DFT-PBE predicts that monoclinic AgInSn(010) surface (No. 8) (slab thickness = 8.5 Å) has a work function of 3.91 eV.